Simulation summary

rhombohedral Sc3HfZr4N8 [#166] was studied in r2SCAN, where its absorption cross section per unit volume of a small sphere in water from 400 to 700 nm equals 50 μm²/μm³ and its absorption cross section per unit volume of a small sphere in water from 700 to 1350 nm equals 2.0 μm²/μm³.
trigonal Na3Sr(BO3)2 [#164] was studied in r2SCAN, where its absorption cross section per unit volume of a small sphere in water from 400 to 700 nm equals 1.8 μm²/μm³ and its absorption cross section per unit volume of a small sphere in water from 700 to 1350 nm equals 7.5 μm²/μm³.
Within r2SCAN+rVV10, orthorhombic LiY2Te3 [#71] is found to have an absorption cross section per unit volume of a small sphere in water from 400 to 700 nm of 4.8 μm²/μm³ and an absorption cross section per unit volume of a small sphere in water from 700 to 1350 nm of 16 μm²/μm³.
tetragonal Y3ScMg12 [#123] was studied in r2SCAN, where its absorption cross section per unit volume of a small sphere in water from 400 to 700 nm equals 24 μm²/μm³ and its absorption cross section per unit volume of a small sphere in water from 700 to 1350 nm equals 6.1 μm²/μm³.
La2Ni5Si4 [Fmmm] was studied in r2SCAN, where its absorption cross section per unit volume of a small sphere in water from 400 to 700 nm equals 18 μm²/μm³ and its absorption cross section per unit volume of a small sphere in water from 700 to 1350 nm equals 8.7 μm²/μm³.
Ba2Bi4Sb [I4/mmm] was studied in r2SCAN+rVV10, where its absorption cross section per unit volume of a small sphere in water from 400 to 700 nm equals 27 μm²/μm³ and its absorption cross section per unit volume of a small sphere in water from 700 to 1350 nm equals 3.1 μm²/μm³.
Within r2SCAN, orthorhombic Sc2Cu [#62] is found to have an absorption cross section per unit volume of a small sphere in water from 400 to 700 nm of 18 μm²/μm³ and an absorption cross section per unit volume of a small sphere in water from 700 to 1350 nm of 5.6 μm²/μm³.
orthorhombic Ca6ZnIn5 [#65] was studied in r2SCAN, where its absorption cross section per unit volume of a small sphere in water from 400 to 700 nm equals 24 μm²/μm³ and its absorption cross section per unit volume of a small sphere in water from 700 to 1350 nm equals 6.6 μm²/μm³.
Within r2SCAN, hexagonal Sc4AuC3 [#194] is found to have an absorption cross section per unit volume of a small sphere in water from 400 to 700 nm of 21 μm²/μm³ and an absorption cross section per unit volume of a small sphere in water from 700 to 1350 nm of 3.6 μm²/μm³.
Within r2SCAN, tetragonal ZnInGa2 [#123] is found to have an absorption cross section per unit volume of a small sphere in water from 400 to 700 nm of 2.4 μm²/μm³ and an absorption cross section per unit volume of a small sphere in water from 700 to 1350 nm of 0.78 μm²/μm³.
Within r2SCAN, tetragonal Sr2YAu4Ga3 [#115] is found to have an absorption cross section per unit volume of a small sphere in water from 400 to 700 nm of 23 μm²/μm³ and an absorption cross section per unit volume of a small sphere in water from 700 to 1350 nm of 5.7 μm²/μm³.
Mg2RuIrSn4 [Amm2] was studied in r2SCAN, where its absorption cross section per unit volume of a small sphere in water from 400 to 700 nm equals 12 μm²/μm³ and its absorption cross section per unit volume of a small sphere in water from 700 to 1350 nm equals 6.1 μm²/μm³.